Calculated properties

OH-terminated SiO2(101) (α-cristobalite, single silanols, 4.9 OH nm⁻²), etch step (*O)3SiBr + HCl(g) → (*O)3SiCl + HBr(g) (HCl replacing Br), 1.63 nm² surface cell
functional: r2SCAN+rVV10
remark: not checked against measurements
initial-state adsorption energy Ead (negative for binding): -0.46 eV
reaction energy from separated reactants to separated products: -0.06 eV
final-state energy relative to the separated reactants (products still adsorbed): -0.36 eV
E_des of the gaseous product: 0.30 eV

otherwise H-covered Si(111), reaction SiHCl3(g) → SiCl3* + H* (dissociative adsorption) at two neighbouring top atoms (bare Si and bare Si), 1.15 nm² cell
functional: r2SCAN+rVV10
remark: not checked against measurements
pre-reaction adsorption energy, negative when bound: -0.33 eV
reaction energy from separated reactants to product: -2.59 eV

hydroxylated α-Al2O3 substrate, (0001) face, bridging OH site density 15.3 nm⁻², reaction O-H* + W(NtBu)2(NMe2)2 → O-W(NtBu)2(NMe2)* + HNMe2 (first ligand exchange), 1.37 nm² surface cell
functional: RPBE//r2SCAN+rVV10
remark: not checked against measurements
pre-reaction adsorption energy, negative when bound: 0.61 eV
overall reaction energy at the best site found, separated reactants to separated products: 0.66 eV

Si0.5Ge0.5(100)-2×1 capped with one Cl per dimer atom, etch step (*Ge)2GeCl2 + HCl(g) → (*Ge)GeCl3 + *GeH (HCl breaking the Ge-Ge back bond; once the site has reacted with 1 Cl2), at a site where one Ge atom starts bonded to Cl at 2.14, Cl at 2.25, Ge at 2.43, Ge at 2.53 Å, 1.22 nm² cell
functional: HSE06-D3(BJ)//r2SCAN+rVV10 with a ωB97M-V cluster correction
remark: not checked against measurements; includes the strain of a crowded layer; one random arrangement of the alloy
binding energy of the reactant on the surface before reaction (negative if bound): -0.26 eV
reaction energy relative to the separated reactants: -0.76 eV

bilayer-stepped 4H-SiC(000-1):H surface, reaction CH4(g) + H* → CH3* + H2(g) (exchange with a surface group; the two bonds swap partners) at a surface Si atom at a step's edge, 2.62 nm² surface cell
functional: rev-vdW-DF2//r2SCAN+rVV10
remark: not checked against measurements
pre-reaction adsorption energy, negative when bound: -0.15 eV
reaction energy from separated reactants to separated products: 0.35 eV
reaction energy excluding product desorption (separated reactants to adsorbed products): 0.29 eV
desorption energy of the volatile product: 0.05 eV

otherwise hydrogen-terminated Ge(110) surface, reaction H2O(g) → OH* + H* (dissociative adsorption) at two bonded surface atoms (bare Ge and bare Ge), 1.36 nm² surface cell
functional: rev-vdW-DF2//r2SCAN+rVV10
remark: not checked against measurements
pre-reaction adsorption energy, negative when bound: -0.59 eV
reaction energy from separated reactants to product: -1.04 eV

hydroxylated monoclinic HfO2(-111), with 2.3 terminal OH and 2.3 bridging OH per nm², reaction O-H* + Si(OEt)4 → O-Si(OEt)3* + EtOH (first ligand exchange), 1.31 nm² cell
functional: HSE06-D3(BJ)//r2SCAN+rVV10
remark: not checked against measurements
pre-reaction adsorption energy, negative when bound: -2.67 eV
reaction energy from separated reactants to separated products: -1.78 eV
overall reaction energy at the best site found, separated reactants to separated products: -2.49 eV
reaction energy excluding product desorption (separated reactants to adsorbed products): -2.68 eV
desorption energy of the volatile product: 0.90 eV